Calculated properties

Ba3ZrSn2O9 [Cmmm], ε_biax = -0.75% in the (001) plane by PBE -> energy difference ΔE with respect to the unstrained lattice 1.723 meV atom⁻¹, avg. in-plane stress (+ = tension) -2.293 GPa